Computed values

## KBe4As3 [P4/mmm]
HSE results
calculated minimum vertical band gap: 1.545 eV

## C12H4F4Cl2Se2 [P-1], -1.5% uniaxial strain along [010]
PET-MAD-S 1.6+D3(BJ) (machine-learned potential) results
average volume per atom: 13.4 Å^3/atom

## Sc3Hf2NbIr6 [Cmmm]
MACE-MPA-0 (machine-learned potential) results
E_f: -0.87 eV/atom

## Ti4V2Ge5 [Ibam]
PET-OMat-S (machine-learned potential) results
isotropic shear modulus μ (Hill approximation): 95.68 GPa
E_Hill: 233.2 GPa
Poisson's ratio (Hill): 0.218
v_L (polycrystal): 6.412 km/s
isotropic aggregate V_S: 3.849 km/s
Debye temperature Θ_D from the average sound velocity: 510.1 K

## Ta4TiV3Fe4 [P2/m]
PET-OMat-S (machine-learned potential) results
E_f: -0.22 eV/atom

## GeAs2O7 [P63/m, No. 176]
SevenNet-0+D3(BJ) (machine-learned potential) results
average volume per atom: 13.9 Å^3/atom

## NbCu2CoAl2 [Pmma, No. 51]
r²SCAN+rVV10 results
DOS near E_F (about ±0.4 eV): 0.534 states/eV per atom

## Sn2H2Cl4 [P21/c, No. 14], under 0.5 GPa pressure
DD-RSH-CAM results
calculated band-gap energy: 5.65 eV

## LuNiO3 [Pnma], +2.25% shear strain between [010] and [100]
PET-OMat-S (machine-learned potential) results
strain energy: 1.616 meV/atom
σ_shear: 2.184 GPa

## VSnO2 [R-3m, No. 166]
HSE results
DOS near E_F (about ±0.2 eV): 0.107 states/eV per atom
spin polarization near E_F: 8.66 %
maximum local spin moment: 1.694 Bohr magnetons

## 2H-CuAlO2 [P63/mmc]
DFT-LDA results
calculated band-gap energy: 1.96 eV

## SrCaSnPbTe4 [P2/m, No. 10], [010] axis strained uniaxially by +3%
r²SCAN results
average volume per atom: 35.2 Å^3/atom